Calculated properties

[PBEsol] monoclinic MgPb4Se5 (No. 12): conduction-band effective mass = 0.19 m_e